| Formula | System | Functional | Remark | Electron barrier (interface that the polarization points away from) [eV] | Electron barrier (interface that the polarization points toward) [eV] | Hole barrier (interface that the polarization points away from) [eV] | Hole barrier (interface that the polarization points toward) [eV] |
|---|---|---|---|---|---|---|---|
| Mo/o-Hf0.5Zr0.5O2/Mo stack in short circuit ((001)-oriented Pca2_1 film, (110)-oriented metal) | 8 cation layers, chemically ordered alloy, body-centered cubic Mo strained into lattice match with the film, sharp-interface monodomain model, P relative to Fm-3m fluorite, top-interface H excess of 1/2 per terminating cation, polarized from bottom to top | HSE06 band edges on the r²SCAN+rVV10 line-up | this method missed its lab check | 2.12 | 2.24 | 3.65 | 3.53 |
| Ru/o-Hf0.5Zr0.5O2/Ru stack in short circuit ((111)-oriented Pca2_1 film, (0001)-oriented metal) | 6 cation planes thick, ordered alloy, hcp Ru strained to fit the film, abrupt single-domain model, polarization counted from cubic fluorite, with 1/2 O removed and 1/2 F added for each outermost cation at its top interface, polarized toward the top interface | PBEsol on r²SCAN+rVV10 geometries | the same calculation in HSE06 missed its lab check | 1.52 | 1.61 | 2.47 | 2.38 |
| w-Al0.67Sc0.33N(0001) capacitor (Al(111) electrodes, shorted, V = 0) | 8 cation planes thick, ordered alloy with zigzag chains of the rarer cation, fcc Al strained to fit the film, abrupt single-domain model, with 1/3 N removed for each outermost cation at its top interface, polarized away from the top interface | HSE06 band edges on the r²SCAN+rVV10 line-up | this method missed its lab check | 1.12 | 1.46 | 3.10 | 2.76 |
| (0001)-oriented WZ AlN between two shorted SrVO3(001) electrodes terminated by VO2 planes | single-domain ferroelectric 8 cation planes thick, misfit taken up by straining cubic perovskite SrVO3, abrupt interfaces | LDA on r²SCAN+rVV10 geometries | the same calculation in HSE06 missed its lab check; an electrode reconstructed; sensitive to spin | 3.08 | 1.55 | 1.19 | 2.72 |